{"formula": "Sn2GeO4", "sg": "P2_1", "xc": "r²SCAN+rVV10", "ΔE_f [eV per atom]": -1.59}
{"formula": "NbAs3O3", "sg": "P-1", "case": "no spin", "xc": "r²SCAN+rVV10", "ΔE_f [eV per atom]": -1.52}